When inward transport of nitrogen atoms at the (10-10)-oriented ruthenium surface (10.1 N/nm² adlayer (7/cell), weakest-bound atom, subsurface ≤ 2.15 Å deep → 2.15–4.3 Å deep, most stable site of each range, rest on the surface) is calculated with RPBE on rescaled rev-vdW-DF2 geometries (remark: not checked against measurements; metastable, as a structure with another adatom moved lies lower; the saddle leads to a state with another adatom moved; not the effective barrier, as the route passes a lower minimum that would trap the atom), the saddle-point energy relative to the initial site, ZPE not included is 1.96 eV.